Simulation summary

HSE run on Ti4Nb4Mo4CoCu3 (space group P-43m, no. 215) (remark: doubtful: it includes the strain energy of another functional's geometry) finished: energy of formation = -0.03 eV/atom
r²SCAN run on Sn4HgSe5 (space group C2/m, no. 12) finished: energy of formation = -0.35 eV/atom
r²SCAN+rVV10 run on monoclinic CoGe (space group C2/m, no. 12) (remark: doubtful: it includes the strain energy of another functional's geometry) finished: energy of formation = -0.11 eV/atom
r²SCAN run on ScPtNiGa (space group P-6m2, no. 187) finished: energy of formation = -0.85 eV/atom